Calculated properties

Calculations on CsCl-type TiZn with PBEsol yield a mean atomic volume of 14.9 Å^3/atom. Calculations on LaSb₂ (Cmce, #64) with PET-OMat-S (machine-learned potential) yield a mean atomic volume of 30.9 Å^3/atom.